DFT results

When neutral Pd_Zr in ZrPdAg [P6₃/mmc] (36-atom cell, from the pure elements) is calculated with PET-OMat-S (machine-learned potential) (remark: doubtful: the cell's symmetry or starting geometry may have kept it from a lower structure), the ΔEf is 0.77 eV. We ran DFT (r2SCAN) on Cu_Ni (site 1 of 2) in Fe₂Pt₅Ni₃ [P4/mmm] (16.7% Cu) and found that its a-axis lattice constant is 2.720 Å, its lattice constant c is 18.21 Å, its ⟨dNN⟩ (dopant site, 12-fold coordination) is 2.666 Å and its atomic volume change ΔΩ/Ω0 is 0.232 %. We ran DFT-PBEsol on a thortveitite-type scandium pyrogermanate(110) slab (5.1 Å film) and found that its surface energy is 0.98 J/m2. We ran r2SCAN+rVV10 on a freestanding sheet of FeMoO₄Cl [P4/nmm] (1 layer) (remark: not the ground state) and found that its average nearest-neighbor distance ⟨dNN⟩ is 1.847 Å, its thickness excluding van der Waals radii is 7.440 Å and its a-axis lattice constant is 6.657 Å. When MnNi₂Cu [I4/mmm] is calculated with DFT (r2SCAN), the calculated bandgap energy is 0.00 eV. When a (100) surface slab of CaMg₂Cu₄ (about 13 Å thick (on the ordered crystal's own axes), with Ag for the outermost Cu) is calculated with DFT-PBEsol, the average DOS within approximately ±0.2 eV of the Fermi level is 0.432 states/eV per atom. We ran SCAN+rVV10 on Ni_Co in Sc₃CoIn [P6₃/mmc] (1 in 6) (remark: doubtful: it includes the strain energy of another functional's geometry) and found that its substitutional energy is -0.36 eV. We ran r2SCAN+rVV10 on a Nb₂Au(100) slab [P4/nmm] (6.7 Å film) and found that its surface energy is 2.60 J/m2. When ordered AlP₀.₂₅As₀.₅Sb₀.₂₅ [I4̄2m] is calculated with DFT-PBEsol, the conduction-band effective mass is 0.23 m_0. We ran optPBE-vdW on the (10-11) surface of Nb3W2Mo2 [R-3m] (7.7 Å film) and found that its average DOS within approximately ±0.2 eV of the Fermi level is 0.898 states/eV per atom. When scheelite-type KTcO4 [I41/a] is calculated with hybrid DFT (HSE06), the calculated lowest direct bandgap is 4.771 eV. When Ba2ZrRhO6 [Fm-3m] is calculated with DFT-PBEsol, the average DOS within approximately ±0.4 eV of the Fermi level is 0.450 states/eV per atom, the spin polarization near the Fermi level is -24.66 % and the largest single-site spin moment (m_max) is 0.413 Bohr magnetons. Experimentally, undoped ZnTiO3 (R-3) has a band gap of 3.06 eV. When Ge substituting for Zn in LiNbO3-type ZnTiO3 [R3c] (1 in 8) is calculated with HSE12s, the calculated widest band gap in the vicinity of the Fermi level is 2.391 eV and the calculated energy separation between the highest filled and lowest empty states is 2.386 eV. We ran HSEsol on a Sc₄AsTe₃(100) slab [I4/mmm] (5.7 Å film) (remark: doubtful: it includes the strain energy of another functional's geometry) and found that its surface energy is 0.45 J/m2. When a NaMn₃O₆(100) slab [C2/m] (9.4 Å film) is calculated with HISS, the largest single-site spin moment (m_max) is 3.413 Bohr magnetons. When Sc₄Hf₄Co₃IrCu₄ [P4̄3m] is calculated with DFT-PBEsol, the calculated bandgap energy is 0.00 eV. When neutral Va_K (4-fold site) in K₄BeAs₂ [R3̄m] (49-atom cell, from the pure elements) is calculated with DFT-PBEsol, the ΔEf is 1.69 eV. We ran hybrid DFT (HSE06) on Bi_Sn in SrSnGe [P3m1] (1 in 9) and found that its calculated energy separation between the highest filled and lowest empty states is 0.000 eV. We ran DFT (r2SCAN) on Sn_Al (site 1 of 2) in Ga₂AlAs₃ [R3] (1 in 8) (remark: doubtful) and found that its substitutional energy is 2.02 eV. When ZrTaSi [P6̄2m] is calculated with HISS, the V/N is 17.7 Å³/atom. When F_N in θ-tantalum nitride [P6̄m2] (1 in 18) is calculated with TM, the average DOS within approximately ±0.4 eV of the Fermi level is 0.138 states/eV per atom. When the (010) surface of Pb4SnSe2Te3 [C2/m] (4.4 Å film) is calculated with hybrid DFT (HSE06), the calculated lowest direct bandgap is 1.782 eV. We ran PBEsol+DMFT on α-molybdenum diboride and found that its maximum PM-phase persistent d-shell moment is 0.134 Bohr magnetons and its maximum instantaneous local moment of a d shell is 1.744 Bohr magnetons. We ran DFT-PBEsol on a barium hexafluoroplumbate(112̄0) slab [R3̄] (11.1 Å film) and found that its electron affinity (EA) is 6.12 eV.